Computed values

DD-PBE0 on HSE06 geometries gives C on O's site next to interstitial H in HfO2 [Pca21] (charge 0, spin 1/2, on the O site with 3 Hf at a mean 2.10 Å, about C1 symmetry, nucleus: O with 3 Hf at 2.04 to 2.19 Å, 2.62 Å from the atom with the most spin) (remark: this charge is never the stable one; the electron may be partly the host's own) an a_iso(¹⁷O) of -20.8 MHz, a uniaxial hyperfine constant b of the oxygen-17 nucleus (A∥ = a + 2b) of -9.20 MHz, a CQ(¹⁷O) of 1.46 MHz and a site spin magnetisation (Voronoi-cell integration) of 0.055 electrons.